Computed values

At the DFT (PBEsol) level, Co2Al [I4/mcm] shows a calculated band gap of 0.00 eV.